{"formula": "Si", "case": "yttrium interstitial, lowest formation energy configuration for each q", "xc": "hybrid DFT (HSE06)", "remark": "the spin is unsure", "ΔE^f (q = +1, EF = Ev, hydrostatic, ΔV/V0 = -1.5%) [meV]": 214, "ΔE^f (q = +1, EF = Ev, hydrostatic, ΔV/V0 = +1.5%) [meV]": -206, "strain-induced change in formation energy of the defect in charge state +1 with the Fermi level at the valence band maximum, most favourable orientation, (001) biaxial strain of -2% [meV]": 382, "strain-induced change in formation energy of the defect in charge state +1 with the Fermi level at the valence band maximum, most favourable orientation, (001) biaxial strain of +2% [meV]": -217, "formation enthalpy change of the defect in charge state +1 with uniaxial loading along [110] to -1% strain, preferred orientation, Fermi energy at the valence-band edge [meV]": 142, "formation enthalpy change of the defect in charge state +1 with uniaxial loading along [110] to +1% strain, preferred orientation, Fermi energy at the valence-band edge [meV]": -65}
{"formula": "Al self-diffusion along the Σ3 (111)[1-10] symmetric tilt grain boundary in fcc Al", "xc": "DFT (PBEsol)", "remark": "the same calculation in r2SCAN missed its lab check", "energy required to form an Al vacancy [eV]": 0.71, "self-interstitial formation energy in Al [eV]": 2.82}
{"formula": "dissociative electron attachment to gas-phase ZrF4 yielding ZrF3⁻ + F", "xc": "r²SCAN-D4//ωB97X-D3(BJ)", "remark": "not checked against measurements", "thermochemical onset at 0 K [eV]": 5.88}
{"formula": "rutile GeO2", "sg": "P42/mnm", "case": "As on Ge's site next to N on O's site, charge 0, atom: N with 1 As at 1.78 Å and 2 Ge at 1.85 to 1.86 Å, part of the defect", "xc": "r²SCAN ΔSCF", "remark": "such values missed their lab check", "N 1s binding energy minus that of nitrogen substituting for oxygen in charge state -1 [eV]": 0.98, "N 1s initial-state CLS vs. N_O (q = -1) [eV]": 1.02, "final-state screening term in ΔEB(N 1s) relative to N_O(q = -1) [eV]": -0.04}
{"formula": "clean W(110)", "case": "surface W atom (bonded to 10 W, and to O of the adsorbate; 0.1 Å above the adsorbate-free surface's top heavy atom) beside reacted W(CO)6 (split into C5O5W (on W) and CO (on W)), at a coverage of 0.88/nm²", "xc": "r²SCAN ΔSCF on r²SCAN+rVV10 geometries", "remark": "its lab check passed, but had no case like this; other products may be lower", "W 4f7/2 core-level binding energy (CLBE, Fermi-level reference, aligned to one measured peak) [eV]": 31.39, "XPS chemical shift of W 4f7/2 from the substrate component [eV]": 0.00, "initial-state contribution to the W 4f7/2 core-level shift relative to the substrate peak [eV]": 0.21, "ΔBE_final(W 4f7/2) vs. substrate peak [eV]": -0.21}
{"formula": "a C vacancy near the interface of SiO2 on 4H-SiC(1-100)", "case": "5.6 Å into the 4H-SiC from interface 1, at a site bonded to 4 Si", "xc": "hybrid DFT (HSE06)", "remark": "one site in one model; a metastable level; this method missed its lab check", "optical transition level for charge 0 → -1 above EV of 4H-SiC [eV]": 3.20, "Franck-Condon relaxation energy in charge state -1 after the vertical transition from 0 [eV]": 0.54, "optical transition level for charge -1 → 0 above EV of 4H-SiC [eV]": 1.98, "Franck-Condon relaxation energy in charge state 0 after the vertical transition from -1 [eV]": 0.67, "mass-weighted distortion ΔQ (0/-1) [amu^½ Å]": 3.0}
{"formula": "the gas-phase ligand exchange Si(OCH3)4 + Al(CH3)3 → Si(CH3)(OCH3)3 + Al(CH3O)(CH3)2", "xc": "ωB97M-V//ωB97X-D3(BJ)", "κ_Eck at 100 °C for the highest-lying TS": 1, "κ_Eck at 200 °C for the highest-lying TS": 1, "κ_Eck at 300 °C for the highest-lying TS": 1, "κ_Eck at 400 °C for the highest-lying TS": 1}
{"formula": "gaseous MoCp2⁺", "case": "quartet, cation of: bis(cyclopentadienyl)molybdenum", "xc": "B2GP-PLYP-D3(BJ)//ωB97X-D3(BJ)", "remark": "the doublet is spin-contaminated, so the true gap may differ much", "electronic spin-state splitting E_doublet − E_quartet [eV]": 0.54}
{"formula": "yttrium aluminum nitride (YAl3N4)", "sg": "Cm", "case": "iron incorporated on the yttrium sublattice, alloy with ordered site occupancies, growth conditions best suited to forming the defect, μ_Fe − μ_Fe(elemental) = 0 eV, μ_Y − μ_Y(elemental) = -2.89 eV", "xc": "r²SCAN with HSE06 band edges", "remark": "the host itself is unstable; the chemical potentials are unsure; the defect may not keep this charge in a larger cell; not checked against measurements", "defect formation energy at the valence band maximum (q = +3) [eV]": -2.59}
{"formula": "F-substituted GaN(0001) (8.6 NH2 replaced per nm², top Ga initially 75% NH2-capped and 25% NH3-capped)", "case": "reaction NH2(surface) + 1/2 F2(g) → F(surface) + 1/2 N2(g) + H2(g), A = 1.05 nm² per surface cell", "xc": "HSE06//r²SCAN+rVV10", "remark": "not checked against measurements; the polar slab has an unscreened field", "mean reaction energy between zero coverage and this coverage [eV]": -2.70}
{"formula": "Si0.5Ge0.5(100)-(2×1):H (one H per dimer atom)", "case": "etch step (*Ge)2(*GeH)Si(OH) + H2O(g) → (*Ge)2Si(OH)2 + *GeH2 (H2O breaking the Si-Ge dimer bond), reacting Si: initial d(Si-O) = 1.66 Å, d(Si-Ge) = 2.39, 2.39, 2.46 Å, 2.46 Å bond broken, 1.22 nm² supercell", "xc": "r²SCAN+rVV10", "remark": "this method missed its lab check on barriers; one random arrangement of the alloy", "reaction barrier measured from the adsorbed initial state [eV]": 1.17, "ETS (relative to separated reactants) [eV]": 0.69, "backward barrier [eV]": 1.69}
{"formula": "dipolar dissociation (DD) channel e⁻ + MoSF2 → F⁻ + [MoSF]⁺ + e⁻ (gas phase)", "xc": "ωB97M-V//ωB97X-D3(BJ)", "remark": "not checked against measurements", "thermochemical onset at 0 K [eV]": 10.42}
{"formula": "the third intermediate in the aqueous cleavage of the Si-N bond of SiF3-N(SiH3)2 (a cluster model of silicon nitride) by water (helped by HF)", "case": "3 further explicit waters, etchant at 1 mol/L, associative path; at this point: adduct", "xc": "ωB97M-V/SMD//B3LYP-D4", "remark": "a structure keeps a stray imaginary mode", "WBI of the Si–N bond to the leaving group": 0.41, "q_IAO(central Si) [e]": 1.97, "IAO partial charge of the leaving nitrogen atom [e]": -1.09, "Si-O Wiberg bond order (new bond)": 0.44}
{"formula": "a bilayer of MoSSe (S-Mo-Se from the bottom) in AbA CbC stacking", "case": "sites lettered from the bottom, anions in capitals", "xc": "optB86b-vdW", "remark": "not checked against measurements", "calculated energy gap [eV]": 0.93}
{"formula": "gaseous MoH2F", "case": "name: fluorodihydridomolybdenum", "xc": "ωB97M-V without VV10//ωB97X-D3(BJ)", "μ [D]": 2.12}
{"formula": "the hcp Ru(0001) / 15.9 O atoms per nm² / fcc Rh(111) junction", "case": "listed from the bottom up, strained by up to 0.3%, close-packed rows parallel", "xc": "DFT (r2SCAN)", "remark": "an idealized interface", "average Bader charge per O atom in the interlayer [e]": -0.89, "minimum O-Ru internuclear distance [Å]": 2.04, "minimum O-Rh internuclear distance [Å]": 2.05}
{"formula": "CuAl2", "sg": "I4/mcm", "case": "(101) surface, outer planes as cut: Al/Al/Cu/Al at depths of 0.0/1.2/1.5/1.9 Å, axes: 6.0 × 6.0 × 4.9 Å", "xc": "RPBE//rev-vdW-DF2", "remark": "not checked against measurements", "surface energy (at mid-range chemical potentials) [J/m2]": 0.95}
{"formula": "MoF5 adsorbed on Mo(111)", "xc": "rev-vdW-DF2", "remark": "this method missed its lab check; some starts fell apart, so it may be short-lived", "E_ads (negative if bound) [eV]": -4.95, "formation energy referenced to solid Mo and gas-phase HF and H2 [eV]": -5.57}
{"formula": "clean Ir(111)", "case": "surface Ir atom (bonded to 9 Ir, and to N of the adsorbate; 0.2 Å above the adsorbate-free surface's top heavy atom; one of 2 alike) beside intact adsorbed Ti(NMe2)4, at a coverage of 0.98/nm²", "xc": "PBEsol ΔSCF on r²SCAN+rVV10 geometries", "remark": "its lab check passed, but had no case like this", "Ir 4f7/2 core-level binding energy (CLBE, Fermi-level reference, aligned to one measured peak) [eV]": 60.68, "XPS chemical shift of Ir 4f7/2 from the substrate component [eV]": -0.12}
{"formula": "Sr-substituted polar orthorhombic HfO2 with Sr on 6.25% of cation sites and 3.12% of the O sites vacant to compensate it", "case": "no applied stress, Hf30Sr2O62 quasirandom supercell (one configuration), homogeneous reversal via polar-spacer layer interchange", "xc": "DFT (PBEsol)", "remark": "the same calculation in r2SCAN+rVV10 missed its lab check; real films switch at far lower fields", "ideal coercive field from the steepest point of the switching energy profile, forward [MV/cm]": 7.3, "backward intrinsic coercive field (maximum-slope estimate from the switching path) [MV/cm]": 4.6}
{"formula": "intermediate state in Si-Ge bond cleavage by OH⁻(aq) in SiGe represented by the cluster SiH2(OH)-Ge(SiH3)3", "case": "3 further explicit waters, etchant at 1 mol/L, direct path with no adduct; at this point: with the bond broken and a new group on the center", "xc": "B3LYP-D4/C-PCM", "Si–Ge distance to the leaving group [Å]": 4.069}
{"formula": "AlN(10-10) fully covered with Al–NH2 and N–H groups (one adsorbate per top-layer Al or N)", "case": "band of the Al-N stretch of NH2 bonded to Al (mixed with the motion of the slab's own bonds; 2 modes per cell) at the reacting site before the step N-H* + Hf(NEtMe)4 → N-Hf(NEtMe)3* + HNEtMe, A_cell = 0.9 nm²", "xc": "r²SCAN+rVV10", "intensity-weighted average harmonic wavenumber [1/cm]": 716, "harmonic frequency with H replaced by D [1/cm]": 689}
{"formula": "electron-attachment-induced OH loss from gas-phase Hf(OH)4 giving Hf(OH)3⁻", "xc": "PBE0-D3(BJ)//ωB97X-D3(BJ)", "remark": "not checked against measurements", "thermochemical onset at 0 K [eV]": 5.05}
{"formula": "[010](103) symmetric tilt grain boundary in C11b-type WSi2", "xc": "RPBE", "remark": "not checked against measurements", "separation energy [J/m2]": 3.61}